First-principles data

Sn-substituted Pca2₁ ZrO2, 6.25% of cation sites, cell relaxed to zero stress, single Zr30Sn2O64 SQS, all units switched together via the tetragonal structure by r²SCAN+rVV10 (remark: not checked against measurements) → switching barrier 39.7 meV per formula unit, energy of the reversed state relative to the start, with the dopants left in place 0.9 meV per formula unit, spontaneous polarization (half the charge switched along c) 51.8 μC/cm²
C solute at the (11-21)[1-100] symmetrical tilt grain boundary in hcp Ru, preferred segregation site, areal solute density 1/0.84 nm⁻² by DFT-r2SCAN → shortest C-Ru distance from the solute 1.92 Å, Bader charge of the C solute -0.86 e, Voronoi volume of the C solute 8.5 Å³
initially pristine α-Al2O3(0001) with HCl adsorbed at 2.9 nm⁻², lateral cell area of 1.37 nm² by r²SCAN+rVV10 → mean Bader charge before the modification (surface O bonded to 1 H of the added atoms) -1.71 e, mean Bader charge after the modification (surface O bonded to 1 H of the added atoms) -1.53 e, mean length of the intact back bonds to Al before the modification (surface O bonded to 1 H of the added atoms) 1.791 Å, mean length of the intact back bonds to Al after the modification (surface O bonded to 1 H of the added atoms) 1.960 Å
BN (boron nitride) (F-43m, cubic), Fe interstitial, charge +2, defect conc. 1E20 cm-3, w/o free-carrier scattering by HSE06 (partly with r²SCAN force constants) + T-matrix and Boltzmann transport (remark: the same calculation in r2SCAN missed its lab check on dopants that give free carriers; the defect's scattering is probably a little low; from a small supercell, whose images affect the defect strongly; rough, as a distortion around the defect is nearly unstable) → mean phonon-defect scattering rate from the force-constant change alone (3 THz) 68 ns⁻¹, mean phonon-defect scattering rate from the force-constant change alone (4 THz) 1200 ns⁻¹, mean phonon-defect scattering rate from the force-constant change alone (6 THz) 340 ns⁻¹, mean phonon-defect scattering rate from the force-constant change alone (8 THz) 39 ns⁻¹, mean phonon-defect scattering rate from the force-constant change alone (12 THz) 150 ns⁻¹, mean phonon-defect scattering rate from the force-constant change alone (16 THz) 140 ns⁻¹